| compound | symmetry | method | result |
|---|---|---|---|
| La$_3$RhZn | Fmmm | r2SCAN meta-GGA | average Bader volume per La atom 25.9 Å3; average Bader volume per Rh atom 27.6 Å3; average Bader volume per Zn atom 27.9 Å3 |
| La3Ag2In7 | R-3m | r2SCAN meta-GGA | calculated electronic band gap 0.00 eV |
| TmH$_2$Cl | R$\bar{3}$m | r2SCAN+rVV10 | Tm 5d orbital occupancy per atom 2.0; H 1s orbital occupancy per atom 1.2; centroid of the occupied H 1s PDOS (E$_{VBM}$ = 0) -4.45 eV; Cl 3p orbital occupancy per atom 5.3; centroid of the occupied Cl 3p PDOS (E$_{VBM}$ = 0) -4.55 eV |
| Ni2TaAl | P63/mmc | r2SCAN meta-GGA | imaginary part of the dielectric constant due to interband transitions at 3 eV 22; imaginary part of the dielectric constant due to interband transitions at 5 eV 12 |